formula	symmetry	case	functional	remark	result
Sn4S7Te	R3m	Bi substituting for Sn (next to 6 S), 1 in 8	revPBE+D3(BJ)	doubtful: the moment doesn't fit the electron count, so bands are partly filled on this k-mesh	net μ_spin per cell 0.532 Bohr magnetons; largest local spin magnetic moment μ_spin 0.159 Bohr magnetons
Mg3Zn2O5	No. 166	neutral V_Mg (site 2 of 2), 40-atom cell	r2SCAN meta-GGA	-	net μ_spin per cell 2 Bohr magnetons; largest local spin magnetic moment μ_spin 0.286 Bohr magnetons
TaNbV2O10	P4	N substituting for O (site 1 of 4), 5% N	DFT (PBEsol)	-	net μ_spin per cell 1 Bohr magnetons; largest local spin magnetic moment μ_spin 0.424 Bohr magnetons
nordenskiöldine (CaB2SnO6)	-	Al_Sn, 1 in 4	DFT (PBE)	-	net μ_spin per cell 1 Bohr magnetons; largest local spin magnetic moment μ_spin 0.070 Bohr magnetons
GeSiO4	No. 65	N_O (next to 2 Ge and 1 Si), under -1% of biaxial strain in the (001) plane ({001} on the underlying tetragonal axes), 12.5% N	revPBE	-	net μ_spin per cell 1 Bohr magnetons; largest local spin magnetic moment μ_spin 0.558 Bohr magnetons
MgSiO3	C2/m	Ga substituting for Mg, 1 in 6	PBE+D3	doubtful	net μ_spin per cell 0.479 Bohr magnetons; largest local spin magnetic moment μ_spin 0.357 Bohr magnetons
Cu2CaO2	No. 141	N_O, 12.5% N	PBEsol+U	-	net μ_spin per cell 1 Bohr magnetons; largest local spin magnetic moment μ_spin 0.165 Bohr magnetons
PbSi2C3	No. 186	B_C (next to 1 Si), 1 in 18	r2SCAN meta-GGA	doubtful	net μ_spin per cell 0.235 Bohr magnetons; largest local spin magnetic moment μ_spin 0.035 Bohr magnetons
Ge3Si3N8	Cc	In substituting for Ge (site 1 of 3), 1 in 6	DFT (PBE)	doubtful	net μ_spin per cell 0.500 Bohr magnetons; largest local spin magnetic moment μ_spin 0.131 Bohr magnetons
InGaSe2	-	Si_Ga in a sheet, 1 in 9	DFT (PBEsol)	doubtful	net μ_spin per cell 0.495 Bohr magnetons; largest local spin magnetic moment μ_spin 0.028 Bohr magnetons
InAlB4N6	No. 8	neutral V_B (site 2 of 4), 36-atom cell	DFT (PBEsol)	-	net μ_spin per cell 0.996 Bohr magnetons; largest local spin magnetic moment μ_spin 0.235 Bohr magnetons
GeSi2N4	No. 6	neutral V_N (site 2 of 8), 28-atom cell	r2SCAN meta-GGA	-	net μ_spin per cell 1 Bohr magnetons; largest local spin magnetic moment μ_spin 0.202 Bohr magnetons
MgGeCS	No. 25	neutral V_Ge, 32-atom cell	DFT (PBE)	-	net μ_spin per cell 3.956 Bohr magnetons; largest local spin magnetic moment μ_spin 1.483 Bohr magnetons
Zn8S7Se	P3m1	Li substituting for Zn (site 4 of 8), 12.5% Li	r2SCAN meta-GGA	doubtful: the moment doesn't fit the electron count, so bands are partly filled on this k-mesh	net μ_spin per cell 0.703 Bohr magnetons; largest local spin magnetic moment μ_spin 0.365 Bohr magnetons
tungsten(IV) telluride (WTe2)	-	Sb_Te in a sheet, under +1% of biaxial strain in its plane, 12.5% Sb	r2SCAN meta-GGA	-	net μ_spin per cell 0.937 Bohr magnetons; largest local spin magnetic moment μ_spin 0.132 Bohr magnetons
W2S3Se	P3m1	P substituting for S (site 1 of 3), 16.7% P	optB88-vdW	doubtful	net μ_spin per cell 0.147 Bohr magnetons; largest local spin magnetic moment μ_spin 0.081 Bohr magnetons
willemite-II trisilicon tetranitride	No. 220	neutral V_Si, 28-atom cell	DFT-LDA	-	net μ_spin per cell 4 Bohr magnetons; largest local spin magnetic moment μ_spin 0.428 Bohr magnetons
MgZnGeO4	No. 74	Cu_Zn, 1 in 4	revPBE+D3(BJ)	-	net μ_spin per cell 1 Bohr magnetons; largest local spin magnetic moment μ_spin 0.750 Bohr magnetons
CuAu-ordered GaAlN2	-	Si_N, 12.5% Si	DFT (PBE)	doubtful	net μ_spin per cell 0.118 Bohr magnetons; largest local spin magnetic moment μ_spin 0.025 Bohr magnetons
ZrSnSe4	No. 164	Ga_Sn, 1 in 4	vdW-DF	doubtful: the moment doesn't fit the electron count, so bands are partly filled on this k-mesh	net μ_spin per cell 0.877 Bohr magnetons; largest local spin magnetic moment μ_spin 0.099 Bohr magnetons
SnSi3C4	No. 156	N_C (site 3 of 4), 6.25% N	DFT (PBEsol)	doubtful	net μ_spin per cell 0.117 Bohr magnetons; largest local spin magnetic moment μ_spin 0.006 Bohr magnetons
trinickel tellurate (Ni3TeO6)	No. 146	N_O (site 2 of 2), 1 in 24	DFT (PBEsol)	not the ground state	net μ_spin per cell 22.98 Bohr magnetons; largest local spin magnetic moment μ_spin 1.556 Bohr magnetons
SnSiO4	No. 65	Bi_Si, 1 in 4	DFT (PBEsol)	doubtful	net μ_spin per cell 0.149 Bohr magnetons; largest local spin magnetic moment μ_spin 0.034 Bohr magnetons
Sn4S7Se	No. 160	As_S (site 2 of 3), 7.14% As	r2SCAN meta-GGA	doubtful	net μ_spin per cell 0.333 Bohr magnetons; largest local spin magnetic moment μ_spin 0.095 Bohr magnetons
B2 muriate of potash	No. 221	Se_Cl, 1 in 16	DFT (PBEsol)	-	net μ_spin per cell 0.996 Bohr magnetons
cubic perovskite potassium magnesium hydride	-	neutral V_H, 40-atom cell	DFT (PBE)	doubtful	net μ_spin per cell 1 Bohr magnetons
B6N5P	No. 8	O_N (site 3 of 5), 1 in 15	DFT (PBE)	-	net μ_spin per cell 0.947 Bohr magnetons; largest local spin magnetic moment μ_spin 0.177 Bohr magnetons
SiGe	C2/c	Co substituting for Si, 1 in 16	DFT (PBE)	doubtful	net μ_spin per cell 0.333 Bohr magnetons; largest local spin magnetic moment μ_spin 0.219 Bohr magnetons
SiSeS	No. 50	As_Se, 1 in 16	r2SCAN+D3(BJ)	-	net μ_spin per cell 1 Bohr magnetons; largest local spin magnetic moment μ_spin 0.288 Bohr magnetons
rock-salt strontium monosulfide	-	I_S, 1 in 16	DFT (PBE)	doubtful: the moment doesn't fit the electron count, so bands are partly filled on this k-mesh	net μ_spin per cell 0.652 Bohr magnetons; largest local spin magnetic moment μ_spin 0.035 Bohr magnetons
MgCdZn2O4	No. 156	neutral V_Mg, 32-atom cell	PBE+D2	doubtful: the moment doesn't fit the electron count, so bands are partly filled on this k-mesh	net μ_spin per cell 1.75 Bohr magnetons; largest local spin magnetic moment μ_spin 0.305 Bohr magnetons
HfZr3O8	Pmm2	Sc substituting for Zr (site 2 of 2), 1 in 6	DFT (PBEsol)	doubtful	net μ_spin per cell 0.333 Bohr magnetons; largest local spin magnetic moment μ_spin 0.035 Bohr magnetons